According to DFT (LDA), a sheet of InGa5Se4S2 (space group Cm) (2 layers) has a mh* (harmonic average over directions) of 3.522 mₑ.